According to HISS+SOC, a (0 1 0)-oriented surface of Ga5AlP4As2 [Cm] (thickness t = 17.5 Å) has a calculated smallest direct gap of 2.381 eV.
At the DFT-PBEsol level, PtCuAl intermetallic [F-43m] shows a bulk modulus B_0 of 143 GPa.
At the GFN1-xTB (tight binding) level, NbMo3S3Se5 [Cm] (remark: doubtful: it relaxed to a cell whose proportions differ from the given one's by over 8%) shows an electronic density of states near the Fermi level (within about 0.4 eV) of 0.407 states/eV per atom.
At the PET-OMat-S (machine-learned potential) level, a neutral silicon vacancy in Y2Cr2CSi2 [C2/m] (pure-element reservoirs, 28-atom supercell) shows a formation enthalpy of 2.84 eV.
At the PBEsol+DMFT level, the (010) surface of Fe2Co2Al7 [C2/m] (3.7 Å film) shows a largest paramagnetic-state d-shell local moment at long times of 0.814 μB, a largest instantaneous d-shell moment m_inst of 1.841 μB and a quasiparticle mass enhancement of 2.011.
According to DFT (LDA), a (11-20)-oriented surface of cesium iron gallium fluoride (CsFeGaF6) [P312] (thickness t = 5.4 Å) (remark: doubtful: it includes the strain energy of another functional's geometry) has a surface energy σ of 0.51 J m⁻².
At the r2SCAN+rVV10 level, a neutral iridium antisite on the tellurium site in zirconium iridium telluride (Zr6IrTe2) [P31m] (27-atom simulation cell) shows an electronic density of states near the Fermi level (within about 0.4 eV) of 0.759 states/eV per atom.
According to DFT-PBEsol, a (10-10)-oriented surface of CoPt2 intermetallic [P-62m] (thickness t = 12.6 Å) has a mean nearest-neighbour distance of 2.567 Å, a slab thickness d between the centres of the outermost atoms of 10.79 Å and a minimum atomic pair distance r_min of 2.517 Å.
According to DFT-PBEsol, a (0 1 0)-oriented surface of HfZr3Nb intermetallic [P-1] (thickness t = 21.0 Å) has an E_vac − E_F of 3.82 eV.
At the DFT-r2SCAN level, silicon replacing arsenic in Sc3AsS2 [P-3m1] (substitution level 1/4) shows an a of 3.753 Å, a c lattice constant of 9.178 Å, an average bond length at the dopant site (6 nearest neighbors) of 2.641 Å and a per-atom volume change ΔV/V_0 of 0.193 %.
At the r2SCAN+rVV10 level, substitutional antimony in cubic diamond (carbon) (substitution level 1/32) (remark: doubtful: it includes the strain energy of another functional's geometry) shows a substitutional energy of 14.86 eV.
At the r2SCAN+D3(BJ) level, a (1 1 0)-oriented surface of Zr4AuIn3 intermetallic [P4/mmm] (thickness t = 11.0 Å) shows an electronic density of states near the Fermi level (within about 0.2 eV) of 0.874 states/eV per atom.
According to DFT-r2SCAN, a neutral strontium vacancy in SrHfB2C2 [P-3m1] (pure-element reservoirs, 24-atom supercell) has a formation enthalpy of -1.71 eV.
According to DFT-PBEsol, Mg14YSc intermetallic [P4/mmm] has a formation enthalpy of -0.02 eV per atom.
At the DFT (LDA) level, ScTi7Ni4 intermetallic [Cm] (long dopant–dopant distance) shows an electronic density of states near the Fermi level (within about 0.4 eV) of 1.427 states/eV per atom.
According to PET-OMat-S+D3(BJ) (machine-learned potential), a (0 0 1)-oriented surface of chromous bromide [P42/mnm] (thickness t = 7.5 Å) has a surface energy σ of 0.55 J m⁻².